Crystal & Space group & Functional & Result \\
\hline
Sn$_2$FeY$_2$ & C2/m & r2SCAN & mean Bader basin volume V$_{Bader}$ of Y 17.9 Å^3; mean Bader basin volume V$_{Bader}$ of Fe 19.2 Å^3; mean Bader basin volume V$_{Bader}$ of Sn 33.0 Å^3 \\
VO(SeO$_3$)·H$_2$O & P-1 & r2SCAN+U+rVV10 & mean Bader basin volume V$_{Bader}$ of V 7.3 Å^3; mean Bader basin volume V$_{Bader}$ of H 1.9 Å^3; mean Bader basin volume V$_{Bader}$ of Se 14.5 Å^3; mean Bader basin volume V$_{Bader}$ of O 14.1 Å^3 \\
WAg$_3$O$_3$F$_3$ & R3 & r2SCAN & mean Bader basin volume V$_{Bader}$ of Ag 18.6 Å^3; mean Bader basin volume V$_{Bader}$ of W 8.9 Å^3; mean Bader basin volume V$_{Bader}$ of O 13.0 Å^3; mean Bader basin volume V$_{Bader}$ of F 12.2 Å^3 \\
GaLaCa$_2$O & P4/mmm & r2SCAN & mean Bader basin volume V$_{Bader}$ of Ca 15.0 Å^3; mean Bader basin volume V$_{Bader}$ of La 25.2 Å^3; mean Bader basin volume V$_{Bader}$ of Ga 45.0 Å^3; mean Bader basin volume V$_{Bader}$ of O 14.6 Å^3 \\
SnTlSbBr$_6$ & P4$_2$nm & r2SCAN+rVV10 & mean Bader basin volume V$_{Bader}$ of Tl 31.7 Å^3; mean Bader basin volume V$_{Bader}$ of Sn 23.4 Å^3; mean Bader basin volume V$_{Bader}$ of Sb 20.7 Å^3; mean Bader basin volume V$_{Bader}$ of Br 40.3 Å^3 \\
Sr2In3Sn2 & C2/m & r2SCAN & mean Bader basin volume V$_{Bader}$ of Sr 21.5 Å^3; mean Bader basin volume V$_{Bader}$ of In 31.4 Å^3; mean Bader basin volume V$_{Bader}$ of Sn 36.4 Å^3 \\
In6Sn8S19 & P1 & r2SCAN & mean Bader basin volume V$_{Bader}$ of In 15.4 Å^3; mean Bader basin volume V$_{Bader}$ of Sn 21.1 Å^3; mean Bader basin volume V$_{Bader}$ of S 26.5 Å^3 \\
NiCaO$_3$ & P6$_3$mc & r2SCAN+U & mean Bader basin volume V$_{Bader}$ of Ca 12.4 Å^3; mean Bader basin volume V$_{Bader}$ of Ni 6.4 Å^3; mean Bader basin volume V$_{Bader}$ of O 12.4 Å^3 \\
W$_4$CaSr$_3$Ba$_8$O$_{24}$ & P-1 & r2SCAN & mean Bader basin volume V$_{Bader}$ of Ba 23.6 Å^3; mean Bader basin volume V$_{Bader}$ of Sr 15.3 Å^3; mean Bader basin volume V$_{Bader}$ of Ca 11.2 Å^3; mean Bader basin volume V$_{Bader}$ of W 8.5 Å^3; mean Bader basin volume V$_{Bader}$ of O 14.3 Å^3 \\
Sn$_2$Ag$_3$Mg$_2$ & Immm & r2SCAN & mean Bader basin volume V$_{Bader}$ of Mg 7.3 Å^3; mean Bader basin volume V$_{Bader}$ of Ag 25.6 Å^3; mean Bader basin volume V$_{Bader}$ of Sn 28.6 Å^3 \\
LiNpTi2O8 & C2/m & r2SCAN & mean Bader basin volume V$_{Bader}$ of Li 3.0 Å^3; mean Bader basin volume V$_{Bader}$ of Np 13.0 Å^3; mean Bader basin volume V$_{Bader}$ of Ti 7.2 Å^3; mean Bader basin volume V$_{Bader}$ of O 13.5 Å^3 \\
AgCoSe2 & P21/m & r2SCAN & mean Bader basin volume V$_{Bader}$ of Ag 25.2 Å^3; mean Bader basin volume V$_{Bader}$ of Co 10.2 Å^3; mean Bader basin volume V$_{Bader}$ of Se 22.5 Å^3 \\